Ti<sub>3</sub>BiTe (P4/nmm, tetragonal) by r2SCAN → density 6.85 g/cm³, energy above competing phases 111 meV/atom, cohesive energy 4.10 eV/atom, states at Fermi level 0.69 per eV per atom